r2SCAN predicts that Si on Ge's site next to interstitial O in diamond-cubic Ge [Fd-3m] (at the measured lattice, charge 0) has a net Bader charge of one germanium atom located 4.2 Å from the centre of the defect of 0.02 e, a net Bader charge of one germanium atom located 4.3 Å from the centre of the defect of 0.01 e, a net Bader charge of one germanium atom located 4.4 Å from the centre of the defect of -0.01 e, an avg. Bader charge (2 Ge sites, 4.5 Å from defect center) of 0.00 e and an avg. Bader charge (2 Ge sites, 5.9 Å from defect center) of -0.01 e.
r2SCAN gives the Ge_Al-Si_Al associate in alpha-Al2O3 [R-3c] (charge -2, atom: Ge with 3 O at 2.01 Å, 1 Si at 2.21 Å and 1 Al at 2.56 Å, part of the defect) a ground-state q_Bader(Ge) of 0.54 e.
r2SCAN gives cleavage through a sheet of Ge on Si sites in the (110) plane of Si [Fd-3m] (1.19 Ge per nm² or 1 per 4 primitive cells of the plane, neutral cell, cut between atomic planes 1.92 Å apart, with Ge in the crystal before cleaving) a QTAIM atomic charge q(Ge) of -0.41 e, a minimum Ge-Si distance of 2.393 Å and a length increase ΔL perpendicular to the sheet of 0.01 Å.
r2SCAN gives the Ge_Si-V_N associate in beta-Si3N4 (charge +1, on the N site with 3 Si at 1.73 to 1.74 Å, atom: Ge with 3 N at 1.86 to 1.89 Å, part of the defect) (remark: the vacancy's electrons may be shared out unevenly) a ground-state q_Bader(Ge) of 1.45 e.
r²SCAN on r²SCAN+rVV10 geometries predicts that a surface Ge atom (bonded to H and 2 Ge, and to Cl of the adsorbate; level with the adsorbate-free surface's top heavy atom) beside reacted Cl2 (split into Cl (on Ge) and Cl (on Si)) on Si0.5Ge0.5(100)-(2×1), with one H on each dimer atom (coverage 0.82 per nm²) (remark: one random arrangement of the alloy; other products may be lower) has a ground-state partial charge on Ge from Bader analysis of 0.75 e and a Bader charge of Ge with the core hole (hole charge included) of 0.58 e.
r2SCAN predicts that the N_O-V_O associate in argutite (GeO2) (charge -1, atom: Ge with 1 N at 1.80 Å and 4 O at 1.82 to 1.90 Å, 1.8 Å from the defect) has a ground-state q_Bader(Ge) of 2.38 e and a Ge Bader charge variation ΔQ with respect to the perfect lattice of -0.20 e.
r2SCAN predicts that germanium interstitial in hydrogenated SiCN glass, 39 at.% hydrogen (q = 0, average of the lowest-energy sites of the cells) (remark: the glass is a bond-switching model) has an electrons lost by Ge according to Bader charge analysis of 0.67 e and a N↑ − N↓ of 0 μ_B.
r²SCAN on r²SCAN+rVV10 geometries gives a Ge atom (in Cl3Ge; bonded to 3 Cl, and to Ni of the surface) of reacted GeCl4 (split into Cl3Ge (on Al and Ni) and Cl (on Al and Ni)) on bare NiAl(110) surface (adsorbate coverage of 1.08 per nm²) (remark: other products may be lower) a ground-state partial charge on Ge from Bader analysis of 1.16 e, a Bader charge of Ge with the core hole (hole charge included) of 1.07 e and a Bader electrons gained by the adsorbate upon core-hole creation (overestimates the charge transfer) of 0.91.
r2SCAN gives Ga on Si's site next to Ge on Si's site in alpha-quartz SiO2 [P3221] (charge -1, atom: Ge with 4 O at 1.70 to 1.76 Å, part of the defect) a ground-state q_Bader(Ge) of 2.54 e.